Simulation summary

HI decomposition (HI* → H* + I*) over F-modified Mo(110) with 10.7 F adatoms per nm², lateral cell area: 1.12 nm² by harmonic transition-state theory on r2SCAN+rVV10//rev-vdW-DF2 (remark: the same calculation in rev-vdW-DF2 missed its lab check on clean surfaces' barriers; the layer has a lower arrangement that the search missed; the layer rearranges into a higher form than its reference, and a lower one may exist; any barrier to entering the layer is left out; the saddle is mainly another motion than the bond's breaking) => log10 of the reaction probability per collision from the gas (300 °C, if the layer doesn't block it) 0.0